PBE predicts that Sr₂SnTiO₆ (P4/mmm, No. 123) (remark: doubtful) has a mh* (harmonic average over directions) of 1.131 mₑ. GLLB-SC predicts that alpha-beryllium chloride (Ibam, No. 72) (+1% (100) biaxial strain) has a mh* (harmonic average over directions) of 3.091 mₑ. r2SCAN predicts that Ge2Sn3SiN8 (Pm) (remark: doubtful) has a mh* (harmonic average over directions) of 2.018 mₑ. r2SCAN predicts that Al3As2Sb (Cm) (+2% biaxial strain in the (001) plane) (remark: doubtful) has a mh* (harmonic average over directions) of 0.243 mₑ. optB88-vdW gives Mo₄S₇Se (P3m1, No. 156) (at 4 GPa) a mh* (harmonic average over directions) of 0.754 mₑ. PBEsol gives Pb2CuTeO6 (I4/m) (+2% biaxial strain in the (001) plane, other dimensions held) (remark: doubtful) a mh* (harmonic average over directions) of 1.118 mₑ. rev-vdW-DF2 predicts that GeSnF₄ (P4/nmm, No. 129) has a mh* (harmonic average over directions) of 1.765 mₑ. r2SCAN predicts that BiInGa₂O₆ (R3, No. 146) has a mh* (harmonic average over directions) of 2.295 mₑ.